FeCo₃ [Pnma]; r2SCAN meta-GGA; smallest cobalt–cobalt separation d_min: 2.42 Å; distance between the nearest iron and cobalt atoms: 2.43 Å